Computed values

The reaction ZrCp(NMe2)3 → Zr(C5H5)(NMe2)2* + NMe2* (ZrCp(NMe2)3 = (cyclopentadienyl)tris(dimethylamido)zirconium) at a full inhibitor layer of (dimethylamino)trimethylsilane (bound by SiMe3(NMe2) → SiC5H14N* + ½ H2; 2.0 per nm²) on clean W(110) (simulation cell cross-section 1.48 nm²) was studied in optB88-vdW//r2SCAN+rVV10 (remark: not checked against measurements; an unconfirmed saddle; the inhibitors move aside, over an unknown barrier), where its transition-state level, with the zero of energy at the separated reactants equals 1.95 eV, its ΔE‡ (from the adsorbed state) equals 2.94 eV and its change in transition-state energy on inhibition, inhibited minus uninhibited, most favourable site on each surface equals 4.50 eV.